Calculated properties

Within r²SCAN, Ta$_2$WGe$_2$ (P4/mbm, no. 127) is found to have a unit-cell parameter a of 6.685 Å, a lattice constant c of 3.591 Å, a ρ$_{calc}$ of 14.30 g/cm3, a mean nearest-neighbor separation of 2.595 Å, a minimum first-shell distance around W of 2.595 Å and a longest W–X distance (X = first-shell neighbor) of 2.595 Å.
Ti$_6$CrSb$_2$ (Amm2, no. 38) (+1% uniaxial strain along [001]) was studied in PBEsol, where its unit-cell parameter a equals 3.373 Å, its b-axis lattice constant equals 12.51 Å, its lattice constant c equals 7.329 Å, its ρ$_{calc}$ equals 6.257 g/cm3, its mean nearest-neighbor separation equals 2.629 Å and its minimum first-shell distance around Sb equals 2.820 Å.
Within r²SCAN, ordered Mo$_{1.5}$W$_{1.5}$Si (R32, no. 155) (-1% biaxial strain in the (0001) plane) is found to have a unit-cell parameter a of 6.859 Å, a lattice constant c of 8.560 Å, a ρ$_{calc}$ of 12.79 g/cm3, a mean nearest-neighbor separation of 2.509 Å, a minimum first-shell distance around W of 2.441 Å and a longest W–X distance (X = first-shell neighbor) of 3.024 Å.
Within PBEsol, Fe2Ru9Cu (P4/mmm) (+0.75% biaxial strain in the (001) plane) is found to have a unit-cell parameter a of 3.732 Å, a lattice constant c of 11.06 Å, a ρ$_{calc}$ of 11.69 g/cm3, a mean nearest-neighbor separation of 2.589 Å, a minimum first-shell distance around Ru of 2.564 Å and a longest Ru–X distance (X = first-shell neighbor) of 2.664 Å.
Cd$_4$SnO$_5$ (R3m, no. 160) (at 8 GPa) was studied in r²SCAN, where its unit-cell parameter a equals 3.620 Å, its lattice constant c equals 40.24 Å, its ρ$_{calc}$ equals 7.075 g/cm3, its mean nearest-neighbor separation equals 2.147 Å and its Sn-site bond length averaged over the 4 nearest neighbours equals 2.113 Å.
CoNiV$_4$Se$_8$ (P$\bar{1}$, no. 2) (at 15 GPa) was studied in r²SCAN, where its unit-cell parameter a equals 6.355 Å, its b-axis lattice constant equals 6.504 Å, its lattice constant c equals 6.572 Å, its ρ$_{calc}$ equals 7.493 g/cm3, its mean nearest-neighbor separation equals 2.355 Å and its minimum first-shell distance around Ni equals 2.348 Å.
Within r²SCAN, ordered La$_4$PtSeTe$_{0.5}$S$_{1.5}$ (C2/m, no. 12) (-1.5% biaxial strain in the (100) plane) is found to have a unit-cell parameter a of 15.00 Å, a b-axis lattice constant of 8.343 Å, a lattice constant c of 8.509 Å, a ρ$_{calc}$ of 7.097 g/cm3, a mean nearest-neighbor separation of 2.929 Å and a minimum first-shell distance around Se of 2.980 Å.
Within r²SCAN, TiAgGa (P63/mmc) (+1.5% biaxial strain in the (0001) plane) is found to have a unit-cell parameter a of 4.491 Å, a lattice constant c of 5.711 Å, a ρ$_{calc}$ of 7.508 g/cm3, a mean nearest-neighbor separation of 2.680 Å, a minimum first-shell distance around Ag of 2.593 Å and a longest Ag–X distance (X = first-shell neighbor) of 2.960 Å.
Within r2SCAN+D3(BJ), ordered HfSe$_{1.8}$Te$_{0.2}$ (P3m1, no. 156) (+2% biaxial strain in the (0001) plane) is found to have a unit-cell parameter a of 3.838 Å, a lattice constant c of 31.04 Å, a ρ$_{calc}$ of 7.260 g/cm3, a mean nearest-neighbor separation of 2.692 Å, a minimum first-shell distance around Hf of 2.656 Å and a longest Hf–X distance (X = first-shell neighbor) of 2.877 Å.
Pb$_2$ZrO$_2$Se$_2$ (I4/mmm, no. 139) was studied in HSE06, where its unit-cell parameter a equals 4.195 Å, its lattice constant c equals 16.23 Å, its ρ$_{calc}$ equals 8.087 g/cm3, its mean nearest-neighbor separation equals 2.556 Å, its minimum first-shell distance around Pb equals 3.021 Å and its longest Pb–X distance (X = first-shell neighbor) equals 3.164 Å.
FeCo$_3$ (P4/mmm, no. 123) was studied in PBEsol, where its unit-cell parameter a equals 2.788 Å, its lattice constant c equals 11.18 Å, its ρ$_{calc}$ equals 8.893 g/cm3 and its mean nearest-neighbor separation equals 2.405 Å.
Within PBEsol, ordered Mg$_{0.2}$Cd$_{0.8}$Se (I$\bar{4}$, no. 82) is found to have a unit-cell parameter a of 9.579 Å, a lattice constant c of 6.058 Å, a ρ$_{calc}$ of 5.191 g/cm3 and a mean nearest-neighbor separation of 2.603 Å.
AgC$_2$N$_3$ (Cmcm, no. 63) (+1% uniaxial strain along [001]) was studied in r²SCAN (remark: doubtful), where its unit-cell parameter a equals 3.523 Å and its lattice constant c equals 16.26 Å.
MnAl (Imma, no. 74) (no spin) was studied in PBEsol, where its unit-cell parameter a equals 2.902 Å, its b-axis lattice constant equals 4.066 Å, its lattice constant c equals 16.38 Å, its ρ$_{calc}$ equals 5.631 g/cm3 and its mean nearest-neighbor separation equals 2.417 Å. Experiment gives MnAl (τ (L1_0), P4/mmm) a density of 5.2 g/cm³.
Within r²SCAN, TaCoSi (F$\bar{4}$3m, no. 216) is found to have a unit-cell parameter a of 5.593 Å, a ρ$_{calc}$ of 10.17 g/cm3 and a mean nearest-neighbor separation of 2.422 Å.
Ni$_8$Al$_2$P (Immm, no. 71) (+1.2% uniaxial strain along [100]) was studied in r²SCAN, where its unit-cell parameter a equals 4.048 Å, its b-axis lattice constant equals 5.069 Å, its lattice constant c equals 12.07 Å, its ρ$_{calc}$ equals 7.432 g/cm3, its mean nearest-neighbor separation equals 2.290 Å and its minimum first-shell distance around P equals 2.119 Å.
Pb$_3$Mg$_2$Se$_5$ (R$\bar{3}$m, no. 166) was studied in HSE06, where its unit-cell parameter a equals 4.144 Å, its lattice constant c equals 51.73 Å, its ρ$_{calc}$ equals 6.895 g/cm3, its mean nearest-neighbor separation equals 2.921 Å, its minimum first-shell distance around Se equals 2.797 Å and its longest Se–X distance (X = first-shell neighbor) equals 3.065 Å.
Within PBEsol, Rh$_5$PtNi$_4$ (P3m1, no. 156) (-2.4% uniaxial strain along [0001]) is found to have a unit-cell parameter a of 2.664 Å, a lattice constant c of 20.44 Å, a ρ$_{calc}$ of 12.48 g/cm3, a mean nearest-neighbor separation of 2.495 Å, a minimum first-shell distance around Pt of 2.664 Å and a longest Pt–X distance (X = first-shell neighbor) of 2.740 Å.
Within r²SCAN, In$_4$GaAlN$_3$As$_3$ (Cm, no. 8) (at 10 GPa) is found to have a unit-cell parameter a of 6.315 Å, a b-axis lattice constant of 10.89 Å, a lattice constant c of 6.209 Å, a ρ$_{calc}$ of 6.398 g/cm3, a mean nearest-neighbor separation of 2.111 Å and a minimum first-shell distance around N of 1.912 Å.
Within r²SCAN, MnFe$_5$CoGe (P2/m, no. 10) (+1% biaxial strain in the (100) plane) is found to have a unit-cell parameter a of 7.023 Å, a b-axis lattice constant of 4.087 Å, a lattice constant c of 7.159 Å, a ρ$_{calc}$ of 8.006 g/cm3, a mean nearest-neighbor separation of 2.449 Å and a minimum first-shell distance around Mn of 2.445 Å.
AgGe$_2$Te$_3$ (C2/c, no. 15) was studied in r²SCAN, where its unit-cell parameter a equals 7.236 Å, its b-axis lattice constant equals 12.49 Å, its lattice constant c equals 7.222 Å, its ρ$_{calc}$ equals 6.873 g/cm3, its mean nearest-neighbor separation equals 2.900 Å and its conventional unit cell angle β equals 109.7 degrees.
Within r²SCAN, BaSrRhGe (R3m, no. 160) (-1% biaxial strain in the (0001) plane) is found to have a unit-cell parameter a of 4.301 Å, a lattice constant c of 25.95 Å, a ρ$_{calc}$ of 4.800 g/cm3, a mean nearest-neighbor separation of 2.873 Å, a minimum first-shell distance around Ge of 2.484 Å and a longest Ge–X distance (X = first-shell neighbor) of 2.484 Å.
ordered Cd$_{0.2}$Zn$_{0.8}$O (Immm, no. 71) (+3% uniaxial strain along [010]) was studied in r²SCAN, where its unit-cell parameter a equals 3.035 Å, its b-axis lattice constant equals 4.568 Å, its lattice constant c equals 15.32 Å, its ρ$_{calc}$ equals 7.101 g/cm3, its mean nearest-neighbor separation equals 2.111 Å and its minimum first-shell distance around Cd equals 2.284 Å.
TiTa$_3$B$_4$ (Pmm2, no. 25) (-2.4% uniaxial strain along [001]) was studied in r²SCAN, where its unit-cell parameter a equals 3.140 Å, its b-axis lattice constant equals 3.286 Å, its lattice constant c equals 8.455 Å, its ρ$_{calc}$ equals 12.07 g/cm3, its mean nearest-neighbor separation equals 2.128 Å and its minimum first-shell distance around Ta equals 2.384 Å.
Within r²SCAN, Mg$_2$PtSn (Cmc2$_1$, no. 36) is found to have a unit-cell parameter a of 4.231 Å, a b-axis lattice constant of 9.323 Å, a lattice constant c of 8.095 Å, a ρ$_{calc}$ of 7.540 g/cm3 and a mean nearest-neighbor separation of 2.715 Å.
KLaTi$_2$O$_6$ (Amm2, no. 38) (started as Amm2) was studied in PBEsol, where its unit-cell parameter a equals 7.804 Å, its b-axis lattice constant equals 5.497 Å, its lattice constant c equals 5.497 Å, its ρ$_{calc}$ equals 5.207 g/cm3, its mean nearest-neighbor separation equals 2.086 Å and its minimum distance from Ti to any other atom equals 1.903 Å.
Within r²SCAN, Ni$_4$AgSe$_8$ (F$\bar{4}$3m, no. 216) (+2.4% uniaxial strain along [111]) is found to have a unit-cell parameter a of 10.20 Å, a ρ$_{calc}$ of 6.098 g/cm3, a mean nearest-neighbor separation of 2.406 Å, a minimum first-shell distance around Ag of 2.500 Å, a longest Ag–X distance (X = first-shell neighbor) of 2.514 Å and a ⟨ε$_⊥$⟩ of -0.799 %.
Within r²SCAN, In3GaPAs3 (Cm) (-1% biaxial strain in the (001) plane) is found to have a unit-cell parameter a of 13.81 Å, a b-axis lattice constant of 4.162 Å, a lattice constant c of 7.334 Å, a ρ$_{calc}$ of 5.348 g/cm3, a mean nearest-neighbor separation of 2.508 Å and a minimum first-shell distance around P of 2.395 Å.
LiSb$_3$O$_4$Br$_2$ (Amm2, no. 38) was studied in HSE06, where its unit-cell parameter a equals 5.326 Å, its b-axis lattice constant equals 5.336 Å, its lattice constant c equals 12.38 Å, its ρ$_{calc}$ equals 5.626 g/cm3, its mean nearest-neighbor separation equals 2.344 Å and its minimum first-shell distance around Br equals 3.262 Å.
FeTi2Ge2 (P4/mbm) was studied in PBEsol, where its unit-cell parameter a equals 6.178 Å, its lattice constant c equals 3.784 Å, its ρ$_{calc}$ equals 6.826 g/cm3 and its mean nearest-neighbor separation equals 2.437 Å.
MnCoB$_2$ (Pmc2$_1$, no. 26) (at 4 GPa) was studied in PBEsol, where its unit-cell parameter a equals 2.986 Å, its b-axis lattice constant equals 3.939 Å, its lattice constant c equals 5.248 Å, its ρ$_{calc}$ equals 7.289 g/cm3, its mean nearest-neighbor separation equals 1.949 Å and its minimum first-shell distance around Co equals 2.077 Å.
Within r²SCAN, Ga$_6$NP$_4$As (P3m1, no. 156) is found to have a unit-cell parameter a of 3.777 Å, a lattice constant c of 18.59 Å, a ρ$_{calc}$ of 4.563 g/cm3, a mean nearest-neighbor separation of 2.267 Å, a minimum first-shell distance around Ga of 1.961 Å and a longest Ga–X distance (X = first-shell neighbor) of 2.449 Å.